Computed values

Crystal; Space group; Method; Remark; E_f [eV atom⁻¹]
Ba4Al2TaNbO12; I4/mmm; TPSS; doubtful: it includes the strain energy of another functional's geometry; -2.98